Simulation summary

Within TM, a neutral Ge vacancy in Mo5Ge3C (P63/mcm) (36-atom cell, from the pure elements) (remark: doubtful: it includes the strain energy of another functional's geometry) is found to have an energy of formation of 2.97 eV.
The neutral Be self-interstitial in RbBe$_4$As$_3$ (P4/mmm) (64 atoms per supercell, pure elements as reference) was studied in DFT-HSE06 (remark: doubtful: it includes the strain energy of another functional's geometry), where its energy of formation equals 3.79 eV.
A neutral S vacancy in tavorite LiFeSO4F (P-1) (32-atom cell, from the pure elements) was studied in r²SCAN+rVV10 (remark: doubtful: it includes the strain energy of another functional's geometry), where its energy of formation equals 5.82 eV.
Within DFT-HSE06, a neutral S antisite on the Te site in Ge$_2$TeS$_2$ (Cc) (30 atoms per supercell, pure elements as reference) is found to have an energy of formation of -0.45 eV.
A neutral Ni vacancy (site 1 of 3) in RhNi$_3$Ge$_4$ (Pm) (32 atoms per supercell, pure elements as reference) was studied in r²SCAN+rVV10, where its energy of formation equals 1.52 eV.
Within revTPSS, a neutral Pd antisite on the Ca site in CaPdO$_3$ (Cmcm) (30 atoms per supercell, pure elements as reference) (remark: doubtful: it includes the strain energy of another functional's geometry) is found to have an energy of formation of 7.01 eV.
A neutral Ge vacancy (4-fold site) in La$_2$Rh$_4$AlGe$_3$ (P$\bar{4}$m2) (30 atoms per supercell, pure elements as reference) was studied in rev-vdW-DF2 (remark: doubtful: it includes the strain energy of another functional's geometry), where its energy of formation equals 1.07 eV.
A neutral Cu vacancy (next to 4 Cu, 4 Mg and 4 Pd) in Mg$_2$Pd$_3$Cu$_3$ (Pmmm) (32 atoms per supercell, pure elements as reference) was studied in DFT-r2SCAN, where its energy of formation equals 0.90 eV.
A neutral H vacancy (site 1 of 2) in β-RbSiH$_3$ (30 atoms per supercell, pure elements as reference) was studied in DFT-HSE06 (remark: doubtful: it includes the strain energy of another functional's geometry), where its energy of formation equals 1.16 eV.
Within r²SCAN+D3(BJ), a neutral O interstitial in LiVO2 (I41/amd) (32-atom cell, from the pure elements) (remark: doubtful: it includes the strain energy of another functional's geometry) is found to have an energy of formation of 1.32 eV.
Within DFT-r2SCAN, a neutral Ti antisite on the Cr site in Ti$_4$CrCN$_4$ (R$\bar{3}$m) (40 atoms per supercell, pure elements as reference) is found to have an energy of formation of -2.11 eV.
Within DFT-r2SCAN, a neutral S vacancy (site 4 of 4) in MgCd$_5$S$_4$Te$_2$ (P3m1) (36 atoms per supercell, pure elements as reference) is found to have an energy of formation of 3.12 eV.